[r²SCAN] ordered HfSb0.25As0.25P0.5(11-20) surface [P-6m2], slab thickness = 7.4 Å: surface energy = 1.7 J/m²
[r²SCAN+rVV10] Ti-Mn-Fe compound TiMnFe4 [F-43m], Sc dopant on a Ti site (ScTi), 1 out of 4 (remark: doubtful): substitution energy = 0.7 eV